Simulation summary

[r²SCAN] monoclinic Ti4V2Sn3C3 in C2/c: magnitude of the V spin magnetic moment with spin-orbit coupling = 0.66 Bohr magnetons
[r²SCAN] monoclinic Tl3Cr2PaS6 in C2/m: magnitude of the Cr spin magnetic moment with spin-orbit coupling = 2.81 Bohr magnetons, magnitude of the Pa spin magnetic moment with spin-orbit coupling = 0.17 Bohr magnetons
[r²SCAN] Mg6RuTe2 in P-62m: magnitude of the Ru spin magnetic moment with spin-orbit coupling = 0.29 Bohr magnetons, net spin moment with SOC = 0.14 μB per formula unit
[r2SCAN+U] tetragonal CrSnO4 in I-4m2: magnitude of the Cr spin magnetic moment with spin-orbit coupling = 1.90 Bohr magnetons, net spin moment with SOC = 2.00 μB per formula unit
[r²SCAN] monoclinic Na2PuGeS4 in P2/m: magnitude of the Pu spin magnetic moment with spin-orbit coupling = 3.83 Bohr magnetons
[r2SCAN+U+rVV10] orthorhombic Tl2CuCoO4 in Fddd: magnitude of the Co spin magnetic moment with spin-orbit coupling = 1.70 Bohr magnetons
[r²SCAN] Ni2PtZn in I4/mmm: magnitude of the Ni spin magnetic moment with spin-orbit coupling = 0.59 Bohr magnetons, magnitude of the Pt spin magnetic moment with spin-orbit coupling = 0.22 Bohr magnetons, net spin moment with SOC = 1.27 μB per formula unit
[r²SCAN] monoclinic NaOs(PO4)2 in C2/m: magnitude of the Os spin magnetic moment with spin-orbit coupling = 1.24 Bohr magnetons
[r2SCAN+rVV10] monoclinic Cs3Ba2US6 in C2/m: magnitude of the U spin magnetic moment with spin-orbit coupling = 1.10 Bohr magnetons, net spin moment with SOC = 0.93 μB per formula unit
[r2SCAN+U] tetragonal BiCoO3 in P4mm: magnitude of the Co spin magnetic moment with spin-orbit coupling = 2.72 Bohr magnetons
[r²SCAN] monoclinic Sr8InSn2 in C2/m: magnitude of the In spin magnetic moment with spin-orbit coupling = 0.20 Bohr magnetons, net spin moment with SOC = 0.79 μB per formula unit
[r2SCAN+rVV10] monoclinic C6H18Cl4P2W in P21/c: magnitude of the W spin magnetic moment with spin-orbit coupling = 1.04 Bohr magnetons
[r²SCAN] monoclinic ScTa2(P2O7)3 in P21/c: magnitude of the Ta spin magnetic moment with spin-orbit coupling = 0.19 Bohr magnetons, net spin moment with SOC = 0.92 μB per formula unit
[r²SCAN] monoclinic Li2CeThSe4 in P2/m: magnitude of the Ce spin magnetic moment with spin-orbit coupling = 1.09 Bohr magnetons
[r2SCAN+rVV10] monoclinic K3Y2UTe6 in C2/m: magnitude of the U spin magnetic moment with spin-orbit coupling = 2.68 Bohr magnetons, net spin moment with SOC = 2.89 μB per formula unit
[r2SCAN+rVV10] monoclinic Na3Ce2ThSe6 in C2/m: magnitude of the Ce spin magnetic moment with spin-orbit coupling = 1.11 Bohr magnetons